DFT results

We ran HSE06@PBE on beta-Hg2MoO4 (No. 14) (+2.4% uniaxial strain along [001], other dimensions held) and found that its computed lowest direct band-gap energy E_dir is 3.023 eV. When ordered W0.75Mo0.25Te2 (No. 6) (-1% uniaxial strain along [100]) is calculated with PBE+D3(BJ), the longest Te bond length in the first coordination shell is 2.805 Å and the mean transverse normal strain is 0.380 %. When Zn2SeTe (P-4m2) (-1% uniaxial strain along [110]) is calculated with PET-MAD-S 1.6+D3(BJ) (machine-learned potential), the total energy per atom referenced to zero strain is 0.419 meV per atom and the uniaxial normal stress (compression negative) is -0.494 GPa. When Li2ZrMoO4 (No. 187) (-1.5% biaxial strain in the (0001) plane) is calculated with rVV10, the near-Fermi-level density of states (DOS, window half-width ≈ 0.2 eV) is 0.600 states/eV per atom. We ran PET-OMAD-S (machine-learned potential) on NaAg2SbTe4 (No. 121) and found that its heat of formation is -0.10 eV per atom. We ran r²SCAN on K2NaAsCl6 (No. 225) (at 4 GPa) and found that its cell length a is 9.892 Å, its calculated density is 2.668 g/cm³, its avg. NN distance rNN is 2.648 Å, its minimum first-shell distance around As is 2.423 Å, its longest As bond length in the first coordination shell is 2.423 Å and its change in cell volume is -11.26 %. We ran SevenNet-0 (machine-learned potential) on BaPbF2I2 (No. 166) and found that its mean atomic volume is 33.6 Å³ per atom. We ran PBE on Mg2SnGeO6 (R3) (remark: doubtful) and found that its orientationally averaged effective hole mass (harmonic average) is 1.958 m₀.